First-principles data

When a Ga atom (bonded to 4 O; 3.18 Å from the defect) at an O vacancy with two H 2.2 and 4.7 Å away (charge +2; as one H on metal and a hydroxyl; the missing O was bonded to 2 In, 1 Ga and 1 Zn; the metals nearest to the vacant site are Zn at 2.0 Å, Ga at 2.1 Å, In at 2.5 Å, In at 2.9 Å and Ga at 3.2 Å) in amorphous oxide with a metal composition of In:Ga:Zn = 1:2:1 is calculated with LAK on r²SCAN geometries (remark: such values missed their lab check; a learned potential made the glass), the C_Q(⁷¹Ga) is 14.7 MHz.

When B on N's site at the perfect screw dislocation in BN (space group F-43m) (Burgers vector 1/2⟨110⟩, line along ⟨110⟩, lowest core structure found, one defect per 10.2 Å of line) is calculated with r²SCAN (remark: this method missed its lab check in Si), the E_b to the dislocation (E_b > 0 attractive), E_F at midgap, q_core = 0, q_bulk = -1 is 2.69 eV, the dislocation binding energy of the defect with charge +1, positive if attractive is 4.03 eV, the dislocation binding energy of the defect with charge 0, positive if attractive is 3.28 eV, the dislocation binding energy of the defect with charge -1, positive if attractive is 1.77 eV and the dislocation binding energy of the defect with charge -2, positive if attractive is 1.81 eV.